Simulation summary

Calculations on a neutral O vacancy (next to 1 Hf and 1 Nb) in Ba2HfNbO6 (P4/mmm) (30-atom cell) with LDA yield a density of electronic states g(E) within roughly 0.4 eV on either side of the Fermi level of 0.265 states/eV per atom.